DFT results

formula  space group  system  functional  electron effective mass m* [m_e]
InRhF$_6$  C2/m  2D sheet, 3-layer-thick film  HSE12  1.47